DFT results

r2SCAN run on α-Al2O3 (R-3c), Ge–C defect pair (Ge_Al–C_O), most stable configuration of each charge state (remark: the supercell may bias an open shell's anisotropy; not checked against measurements) finished: slope of the formation energy with tensile biaxial strain in the (001) plane (charge 0) = -198 meV/%, slope of the formation energy with tensile strain under uniaxial stress along [100] (charge 0, minimum over orientations) = -87 meV/%, slope of the formation energy with tensile strain under uniaxial stress along [100] (charge 0, maximum over orientations) = -54 meV/%